| compound | space group | system | functional | remark | result | expt. |
|---|---|---|---|---|---|---|
| monoclinic ordered Hf0.5Zr0.5O2 | P21/m | - | DFT (PBE) | - | a 6.380 Å; b 3.613 Å; unit-cell parameter c 6.381 Å; theoretical density 8.074 g/cm³; mean NN distance 2.075 Å; β angle of the conventional unit cell 111.1 deg | - |
| Mn2PAs | Pmc21 | (010) surface, 11.8 Å film | DFT (PBEsol) | - | magnetization M 0.90 μB per atom | - |
| Cd2 Cl1 P1 | - | slab model of the (11-20) surface, with a thickness of about 9 Å, orientation given in the ordered crystal's own axes | r²SCAN+D3(BJ) | - | ionisation energy 5.50 eV | - |
| rhombohedral ordered In0.5Al0.5P | R3m | (11-20) surface, 4.0 Å slab | DFT (LDA) | - | ionisation energy 5.87 eV | - |
| cubic Ba2CaMoO6 (barium calcium molybdenum oxide) | Fm-3m | (110) surface, 6.0 Å slab | DFT (r2SCAN) | - | calculated Eg 2.81 eV | - |
| hexagonal germanium carbide | P-6m2 | two-dimensional crystal, layer number N = 1 | HSE06@PBE | - | calculated direct band gap 2.825 eV | - |
| hexagonal ordered Sn1.5Si1.5N4 | P-6 | S replacing N (next to 3 Si), 1/16 substitution | MACE-MPA-0 (machine-learned potential) | - | ΔE_sub 1.91 eV | - |
| MgSiO3 | C2/m | - | PBE+D3(BJ) | doubtful: it includes the strain energy of another functional's geometry | formation energy per atom -2.63 eV per atom | MgSiO3 (enstatite, Pbca): formation enthalpy = -1545.6 kJ/mol (298 K, assessed for consistency with phase equilibria) |
| FeOCl-type hafnium nitride chloride | - | neutral N vacancy defect, 24-atom supercell | DFT (LDA) | - | calculated largest energy gap near the Fermi level 1.427 eV; calculated ε(lowest unoccupied) − ε(highest occupied) 0.000 eV | undoped HfNCl (β, R-3m): band gap = 3.5 eV (indirect, approximate) |
| Sb4Se3STe2 | Pm | - | HSE06@PBE | doubtful: the step to a band edge, which was taken from another method's bands, may not hold here | calculated Eg 0.27 eV | - |
| hexagonal BiPd intermetallic | P63/mmc | - | DFT (PBE) | - | density of states within about 0.4 eV of the Fermi energy 0.465 states/eV per atom | - |
| orthorhombic Ge1 Mg1 O5 Ti1 | Amm2 | Cu replacing Mg (site 2 of 2), 1/6 substitution | DFT (r2SCAN) | - | total spin magnetic moment of the cell 1 μB; largest local spin magnetic moment μ_spin 0.661 μB | - |
| hexagonal Mo3CrN4 (molybdenum chromium nitride) | P-6m2 | - | DFT (PBE) | doubtful | density of states within about 0.4 eV of the Fermi energy 0.551 states/eV per atom | - |
| monoclinic ordered W0.5Mo0.5Se2 | C2/m | two-dimensional crystal, layer number N = 1 | PBE+D3(BJ) | - | hole effective mass (harmonic mean over directions) 0.547 m₀ | - |
| SnP2S6 | R3 | sheet, 1 layer | DFT (LDA) | - | ionisation energy 6.37 eV | - |
| rhombohedral InGa3AlP5 (indium gallium aluminum phosphide) | R3m | (11-20) surface, 3.9 Å slab | DFT (r2SCAN) | - | ionisation energy 5.92 eV | - |
| tetragonal ordered Mg0.75Zn0.25O | P4/mmm | (110) surface, 8.5 Å slab | HSEsol | - | calculated direct band gap 4.434 eV | - |
| CuPt-ordered In2AsSb | R3m | (11-20) surface, 4.5 Å film | DFT (PBEsol) | - | mean NN distance 2.648 Å; distance between the top and bottom atomic planes of the slab 3.100 Å; minimum atomic pair distance r_min 2.594 Å | - |
| rhombohedral Li2Ag4SnGe (lithium silver tin germanide) | R-3m | neutral antisite Li on the Ge sublattice, 32-site supercell, all Δμ = 0 relative to the elemental phases | PET-OMAD-S (machine-learned potential) | - | defect formation energy -0.12 eV | - |
| rhombohedral aluminum oxide | R3m | (11-20) surface, 7.5 Å slab | DFT (PBEsol) | - | ionisation energy 6.73 eV | - |
| rhombohedral ZIS | R3m | - | DFT (LDA) | - | calculated ε(lowest unoccupied) − ε(highest occupied) 0.173 eV | - |
| tetragonal In2AlSb3 (indium aluminum antimonide) | I-4m2 | (100) surface, 6.8 Å slab | DFT (PBEsol) | doubtful | WF 4.66 eV | - |
| monoclinic TaNbO5 (tantalum niobium oxide) | C2/m | - | PBE0@PBE | - | calculated largest energy gap near the Fermi level 4.342 eV; calculated ε(lowest unoccupied) − ε(highest occupied) 4.342 eV | - |
| ε-titanium hydride | I4/mmm | (101) surface, 10.1 Å slab | PET-OMAD-S (machine-learned potential) | - | E_surf 1.37 J m⁻² | - |